Simulation summary

With harmonic transition-state theory on rev-vdW-DF2, we obtain for CH3CH2OH* → CH2CH2OH* + H* on Mo(110) precovered with 3.6 PF3/nm² (in-plane cell area 1.12 nm²) (remark: this method missed its lab check on clean surfaces' barriers; any barrier to entering the layer is left out) a log10 of the reactive sticking probability at 300 °C, assuming no blocking by the layer of 0.0.

With optB88-vdW//rev-vdW-DF2, we obtain for the SiH3SiH2SiH2–H bond-breaking step Si3H8* → SiH3SiH2SiH2* + H* on Si-terminated TaSi2(10-12) with 3.9 N(CH3)2 nm⁻² preadsorbed (in-plane cell area 1.53 nm²) (remark: not checked against measurements; an adsorbed state may be short-lived; it may split as it lands; the surface itself rearranges; the layer rearranges into a higher form than its reference, and a lower one may exist) a ΔE of reaction with adsorbates at infinite separation of -0.05 eV.

Calculations on β-Ga2O3 (C2/m) with 4.17% As occupancy of the Ga sublattice (N_As = 1.6×10²¹ cm⁻³) (neutral impurity under periodic boundary conditions, site surrounded by 6 O, site-symmetry group m (Cs), cell held at the undoped r2SCAN lattice, without spin-orbit coupling) with r²SCAN (remark: not checked against measurements) yield a calculated undoped host band gap of 2.964 eV.

Calculations on a Zn atom (bonded to 4 O; 3.32 Å from the defect) at an O vacancy (charge +2; the missing O was bonded to 2 In and 1 Ga; nearest metals Ga at 2.1 Å, In at 2.2 Å, In at 2.3 Å, In at 3.2 Å and Zn at 3.3 Å) in amorphous In-Ga-Zn oxide (In:Ga:Zn = 3:1:1) with HSE06 on r2SCAN geometries (remark: such values missed their lab check; a learned potential made the glass; includes a lasting rearrangement of the glass) yield a zinc-67 quadrupolar coupling C_Q of 28.0 MHz.

Calculations on B on Si's site next to Cl on C's site in 4H-SiC in P63mc (4H polytype, charge +1, spin 1/2, on the hexagonal site of C and the quasi-cubic site of Si, about C1 symmetry, nucleus: Cl with 3 Si at 2.20 to 2.48 Å and 1 B at 2.36 Å, part of the defect, 2.48 Å from the atom with the most spin) with PBEsol on HSE06 geometries (remark: the sign means little, as η is near 1) yield a ³⁵Cl quadrupole coupling constant of 17.9 MHz.

Calculations on an O atom (bonded to 4 Hf at 2.08 to 2.41 Å; 4.6 Å from the defect's centre; 5.2 Å into the amorphous HfO2 from the other interface) at an O vacancy (charge +2; 4.2 Å into the amorphous HfO2 from the interface) in a stack of amorphous HfO2 on monolayer WS2 with r2SCAN ΔSCF on HSE06+D3(BJ) geometries (remark: atoms' shifts narrowly missed their lab check; one small model of the interface) yield an O 1s CLS vs. mean BE inside defect-free a-HfO2 of 0.78 eV.

Calculations on ZB Zn0.67Mg0.33O containing gallium dopants on 8.33% of cation sites and compensating cation vacancies at a site fraction of 4.17% (stress-free, Zn26Mg16Ga4O48 SQS supercell, one configuration) with LDA (remark: the same calculation in HSE06 missed its lab check) yield a calculated band-gap energy (counting any defect levels) of 1.16 eV.

Calculations on an O atom (neighbours In at 2.04 Å (which has 3 O), In at 2.07 Å (6 O), In at 2.17 Å (6 O); 4.67 Å from the defect) at an O vacancy holding one H (charge 0; as H on metal; the missing O was bonded to 4 In; nearest metals In at 1.8 Å, In at 2.4 Å, In at 2.7 Å, In at 2.7 Å and Zn at 3.4 Å) in amorphous In-Zn mixed oxide with a molar In-to-Zn ratio of 5:1 with r²SCAN (remark: not checked against measurements; a learned potential made the glass; it may ionize in a larger cell; this form is never the stable one in HSE06) yield a ¹⁷O isotropic hyperfine coupling constant of -31.6 MHz, a ¹⁷O HFC tensor principal value of least magnitude of -20.0 MHz, an intermediate-magnitude principal value of the ¹⁷O hyperfine tensor of -20.0 MHz and a ¹⁷O hyperfine tensor eigenvalue of greatest magnitude of -54.9 MHz.

With one-shot HSE06 on r2SCAN+rVV10 orbitals and geometries, we obtain for a Pca2_1 Hf0.5Zr0.5O2 (111) slab in vacuum (6 cation layers) (polar axis c, Hf and Zr in alternate planes, with 1 × (OH⁻ added on the positive face and H⁺ added on the negative face), doped with 1 Ti for Hf per 45 Å² cell, dopants in the middle layers) (remark: not checked against measurements; sensitive to the arrangement of H; the k-mesh can miss a band edge) an IE (positive polar face) of 7.35 eV, an ionization potential of the negatively polarized surface of 6.76 eV, an E_vac − E_CBM at the positive polar face of 2.61 eV, an E_vac − E_CBM at the negative polar face of 2.03 eV and a calculated band-gap energy (counting any surface states) of 4.73 eV.

With rev-vdW-DF2, we obtain for CoCl* on Al/Co-terminated CoAl(110) precovered with 3.3 CH3CH(CH2)CH3/nm² (in-plane cell area 0.91 nm²) (remark: this method missed its lab check on clean surfaces) an E_form (ref. Co(s), HCl(g), H2(g)) of -0.89 eV.

With r2SCAN-D4//ωB97X-D3(BJ), we obtain for gas-phase Al(CH3CH(CH3)O)(CH3)2 + CH3CH2OH → Al(CH3CH(CH3)O)(CH3CH2O)(CH3) + CH4 (remark: the same calculation in ωB97M-V missed its lab check on activation energies) a ΔH‡ (298 K, singlet path, vs. separated reactants) of -35.5 kJ/mol.

With r²SCAN, we obtain for an O atom (bonded to 3 Ga; 2.92 Å from the defect) at interstitial H (charge -1; as a hydroxyl; nearest metals Ga at 2.2 Å, In at 2.6 Å, Ga at 2.8 Å, Ga at 2.8 Å and Ga at 3.1 Å) in amorphous In-Ga mixed oxide with a molar In-to-Ga ratio of 1:5 (remark: such values missed their lab check; a learned potential made the glass; metals trap two of the electrons, and in HSE06 such forms are almost never as stable as charge +1; includes a lasting rearrangement of the glass) a ¹⁷O C_Q of 4.48 MHz and a ηQ of 0.16.